| compound | symmetry | method | E_f [eV/atom] |
|---|---|---|---|
| rhombohedral InSc2O | R-3m, No. 166 | TM | -1.76 |